Task: estimate the PBE0-D3(BJ) result for gaseous LaCp2(iBu).
Answer: shortest La-C distance (centre to ligand) 2.485 Å, longest La-C distance (centre to ligand) 2.826 Å, intrinsic atomic orbital charge on the central La 1.08 e and Bader charge on the central La 1.84 e

Q: What does PBE0-D3(BJ) give for gaseous LaCp3?
A: The shortest La-C distance (centre to ligand) is 2.808 Å, the longest La-C distance (centre to ligand) is 2.832 Å, the intrinsic atomic orbital charge on the central La is 1.15 e and the Bader charge on the central La is 1.88 e.

Task: estimate the PBE0-D3(BJ) result for gaseous LaCp3(C2H4).
Answer: shortest La-C distance (centre to ligand) 2.806 Å, longest La-C distance (centre to ligand) 3.242 Å, intrinsic atomic orbital charge on the central La 1.08 e and Bader charge on the central La 1.86 e

Task: estimate the PBE0-D3(BJ) result for gaseous LaCp2(NiPr2).
Answer: shortest La-C distance (centre to ligand) 2.820 Å, longest La-C distance (centre to ligand) 2.843 Å, La-N distance (centre to ligand) 2.293 Å, intrinsic atomic orbital charge on the central La 1.12 e and Bader charge on the central La 1.94 e

Q: What does PBE0-D3(BJ) give for gaseous LaCp2(NEtMe)?
A: The shortest La-C distance (centre to ligand) is 2.781 Å, the longest La-C distance (centre to ligand) is 2.861 Å, the La-N distance (centre to ligand) is 2.264 Å, the intrinsic atomic orbital charge on the central La is 1.14 e and the Bader charge on the central La is 1.92 e.

Q: What does PBE0-D3(BJ) give for gaseous LaCp2I?
A: The shortest La-C distance (centre to ligand) is 2.770 Å, the longest La-C distance (centre to ligand) is 2.787 Å, the La-I distance (centre to ligand) is 3.041 Å, the intrinsic atomic orbital charge on the central La is 1.09 e and the Bader charge on the central La is 1.89 e.